## NiCuSb₂(112̄0) surface [P3̄m1], 4.0-Å-thick slab
r²SCAN results
WF: 4.37 eV

## Y₅PtZn₄(1 0 1) surface [P4/mmm], 3.5-Å-thick slab
HSE results
remark: doubtful: it includes the strain energy of another functional's geometry
γ_surf: 1.34 J/m^2

## Ru2B3 [P63/mmc], Ni substituting for Ru, 1 in 16
GGA-PBEsol results
electronic density of states near the Fermi level (within about 0.4 eV): 0.235 states/eV per atom

## TiNb₁₀(0 0 1) surface [C2/m], 18.5-Å-thick slab
MS-PBEl results
electronic density of states near the Fermi level (within about 0.2 eV): 1.440 states/eV per atom

## Y₃ScIn₄, (110) thin film, approximately 10 Å thick, with Al on the outermost In sites
HSE results
WF: 3.53 eV

## Rh6SnSb [Fm-3m]
r²SCAN results
a: 7.851 Å

## Pd₃Ni₅Ge₄ [Pm]
GGA-PBEsol results
electronic density of states near the Fermi level (within about 0.4 eV): 0.497 states/eV per atom

## Ba₃In₂Bi₂Sb₂ [Cm]
HSE results
calculated band-gap energy: 0.00 eV

## CaCuBi(0 1 0) surface [Pnma], 4.6-Å-thick slab
HISS results
remark: doubtful: it includes the strain energy of another functional's geometry
γ_surf: 0.77 J/m^2

## Sc2BiSe [R-3m]
PET-MAD-S 1.6 (machine-learned potential) results
mean atomic volume: 23.5 Å3/atom

## Ta4WTiC6 [P3m1], Zr substituting for Ta (site 2 of 4), 1 in 16
GGA-PBEsol results
substitutional energy: -0.40 eV

## In₂Al₂N₃P [Pm]
r²SCAN results
a: 5.589 Å
b-axis length: 3.430 Å
cell parameter along the c axis: 12.30 Å

## MnFeB2 [I41md]
GGA-PBEsol results
electronic density of states near the Fermi level (within about 0.4 eV): 0.596 states/eV per atom
spin polarization near the Fermi level: -13.98 %
largest on-site spin moment: 1.806 μB
mixing energy relative to MnB and FeB in the I41/amd structure: -6.094 meV atom⁻¹

## YAlSi [P-62m], (10-10) surface, 6.0 Å film
HSE results
remark: doubtful: it includes the strain energy of another functional's geometry
γ_surf: 1.15 J/m^2

## Sc5PdNi4 [P4/mmm]
r²SCAN results
mean atomic volume: 16.0 Å3/atom

## InAl₃N₂P₂(112̄0) surface [P3m1], 5.3-Å-thick slab
HSE results
calculated minimum direct band gap: 1.919 eV

## Sn₃Se₂S₄ [P1̄], free-standing 2D crystal, 2 monolayers
HSE06@PBE results
calculated minimum direct band gap: 2.083 eV

## MnFe₃B₄ [Pc]
r²SCAN results
electronic density of states near the Fermi level (within about 0.4 eV): 0.464 states/eV per atom
spin polarization near the Fermi level: -33.81 %
largest on-site spin moment: 2.241 μB

## TaSi(0 0 1) surface [P2₁3], 5.0-Å-thick slab
HSE results
calculated band-gap energy: 0.00 eV

## MgScGa [Pnma], (001) surface, 4.1 Å film
r²SCAN results
γ_surf: 1.28 J/m^2

## Nb₈W(1 1 0) surface [I4/mmm], 6.9-Å-thick slab
r²SCAN results
γ_surf: 2.26 J/m^2

## MgCuAs [Pnma], neutral Mg vacancy (8-fold site), 48-atom cell, from the pure elements
LDA results
remark: doubtful: it includes the strain energy of another functional's geometry
ΔE_f: 1.12 eV

## PtAg [P4/nmm], (110) surface, 7.9 Å film
r2SCAN+SOC results
remark: doubtful
electronic density of states near the Fermi level (within about 0.2 eV): 0.617 states/eV per atom

## Mg₂Ag₃In(101̄0) surface [P3̄m1], 4.1-Å-thick slab
HSE results
electronic density of states near the Fermi level (within about 0.2 eV): 0.320 states/eV per atom

## TaMo₆ [R3̄]
vdW-DF2 results
electronic density of states near the Fermi level (within about 0.4 eV): 0.585 states/eV per atom

## Co₂Pd₂Ni₅, (100) thin film, about 10 Å thick, orientation given in the ordered crystal's axes, with platinum in place of the outermost cobalt
r²SCAN results
electronic density of states near the Fermi level (within about 0.2 eV): 1.079 states/eV per atom
spin polarization near the Fermi level: -75.03 %
largest on-site spin moment: 2.018 μB

## Hf₂TaS₃Te₃ [Cm], free-standing 2D crystal, 2 monolayers
rVV10 results
cleaving energy: 0.40 J/m^2

## BaLaAu₄(1 0 0) surface [I4̄m2], 8.4-Å-thick slab
r2SCAN+SOC results
WF: 3.08 eV

## Pb₅Sn₃SSe₇ [Pm], Pb(Se)⁰ (site 1 of 7), 32-atom host supercell, chemical potentials taken from the elemental phases
r²SCAN results
ΔE_f: 2.50 eV

## Na₂TaVSe₄ [P6̄m2], I(Se) (3-fold site), substituted fraction x = 1/16
r²SCAN results
remark: doubtful
cell spin magnetic moment: 9.004 μB
largest on-site spin moment: 2.178 μB

## Au5Zn4Al [P4/mmm]
GGA-PBEsol results
heat of formation: -0.25 eV/atom

## MoCu₅ [P2/m]
MACE-MPA-0 (machine-learned potential) results
mean atomic volume: 12.7 Å3/atom